First-principles data

Compound & System & Functional & Remark & Reaction energy per added molecule (on going from 2.29 to 4.58 per nm², negative if favourable) [eV] \\
\hline
hydroxylated (-111) surface of monoclinic HfO₂, with 2.3 terminal and 2.3 bridging OH per square nanometre & ordered monolayer of the silanetriol C18H40O3Si (O-H* + R-Si(OH)3 → O-Si(OH)2R* + H2O, R = octadecyl) & BEEF-vdW on rev-vdW-DF2 geometries & not checked against measurements; the silanes aren't cross-linked; a small difference, which magnifies errors; at one density or more, protons moved, so the layer isn't quite the equation's product; at one density or more, includes a rearrangement of the surface & -0.2 \\